First-principles data

DFT-LDA run on PtS₈Sn₂Ti [P2/m] (remark: doubtful: the gap is so narrow that the bands may be inverted) finished: hole effective mass (harmonic mean over directions) = 0.795 m₀
LMBJ run on AlInS₂Se [Cmc2₁], under biaxial strain of -1.5% in the (010) plane (remark: doubtful) finished: hole effective mass (harmonic mean over directions) = 1.135 m₀
r2SCAN+D3(BJ) run on C16H22N2O4S [P1], at 4 GPa finished: hole effective mass (harmonic mean over directions) = 0.773 m₀
SOGGA run on PbSe₃SnZn [P2₁/m] finished: hole effective mass (harmonic mean over directions) = 0.185 m₀